ordered Mg₀.₅Hg₀.₅S₀.₂₅Se₀.₇₅ (#156), (10-10) plane strained biaxially by -2% by DFT-PBEsol → volume 26 Å³ per atom
CHf₄N₃ (#139) by PET-OMat-S (machine-learned potential) → G_VRH 156.7 GPa, Young's modulus E in the Hill approximation 389.0 GPa, single-crystal elastic constant C11 530.0 GPa, single-crystal elastic constant C12 115.2 GPa, single-crystal elastic constant C13 115.1 GPa, single-crystal elastic constant C33 502.1 GPa
Br₂ClHK₄ (#10), (001) plane strained biaxially by +0.75% by M06-SX → computed bandgap 5.0 eV
Sc2Ge (P4/nmm) by DFT-PBEsol → in-plane ρ0 × λ (⊥ c) 17.94 10⁻¹⁶ Ω m², ρ0λ along c 29.21 10⁻¹⁶ Ω m², Voigt-Reuss-Hill Poisson ratio ν_VRH 0.233, polycrystalline longitudinal sound velocity 5.877 km/s, isotropic aggregate VS 3.467 km/s, Debye temperature from elastic constants 421.4 K
ordered Mg₀.₂Cd₀.₈Te (#82) by DFT-PBEsol → CBM effective mass 0.08 m_0
CaCdNi₂ (#166) by DFT-HSE06 → computed bandgap 0.0 eV
AgGaPt₂ (#139) by WC → volume 15 Å³ per atom
Sc₂Te₃ (#164) by r²SCAN+D3(BJ) → ΔHf -1.4 eV per atom
HfMoSi (#189) by AM05 → volume 16 Å³ per atom
MgSe (#160), uniaxial [1-100] strain of +3%, laterally clamped by DFT-r2SCAN → energy difference ΔE with respect to the unstrained lattice 5.454 meV/atom, uniaxial stress (tension positive) 2.190 GPa
IrRu₂ (#139) by DFT-r2SCAN → phonon-limited basal-plane resistivity at 300 K 8.500 μΩ-cm, 300 K lattice-scattering resistivity along c 9.739 μΩ-cm, EPC constant λ 0.634, electronic MFP λe (T = 300 K) 5.720 nm
F₆KRu (#148) by MS2 → computed bandgap 2.0 eV
2H-SiC (P63mc), -0.5% uniaxial strain along [11-20] by DFT-PBEsol → energy difference ΔE with respect to the unstrained lattice 0.414 meV/atom, uniaxial stress (tension positive) -2.412 GPa
CuHfZr₂ (#123) by DFT (LDA) → bulk modulus K 124 GPa
AgNbSe₃ (#63) by TPSS → computed bandgap 0.0 eV
ordered TlGaS₁.₅Te₀.₅ (#156) by DFT (LDA) → ΔHf -0.3 eV per atom
Ag₃Ge (#221) by PET-OMAD-S (machine-learned potential) → volume 17 Å³ per atom
AlInMgS₄ (#82) by DFT-PBEsol → CBM effective mass 0.28 m_0
Zr3TiSe2Te6 (P2/m) by r²SCAN+D3(BJ) → lattice constant a 9.418 Å, unit-cell edge length b 3.883 Å, lattice parameter c 9.473 Å, D_calc 5.969 g cm⁻³, mean nearest-neighbour distance 2.759 Å, conventional unit-cell parameter β 90.88 degrees
In2GaAlP4 (Pmm2) by DFT-HSE06 → computed lowest direct bandgap 2.104 eV
ZrCuPdAl (F-43m), on the lattice of ZrIrPdAl by DFT-PBEsol → bulk resistivity at room temperature 51 μΩ-cm
AsBa₂ (#139), (100) plane strained biaxially by +3% by HSE03 (remark: without LO-TO splitting) → ω_max(Γ) 122 cm⁻¹
WAg5 (R32) by DFT-PBEsol → bulk modulus K 152 GPa
Ta5Nb3Pt2 (Amm2) by DFT-r2SCAN → volume 17 Å³ per atom